Simulation summary

- HfTiZr₂O₈ (space group C222, no. 21): MACE-MPA-0 (machine-learned potential) (remark: doubtful: the cell and its end members may not have kept one structure) mixing energy relative to HfZrO₄ and TiZrO₄ in the I-4m2 structure 1.514 meV per atom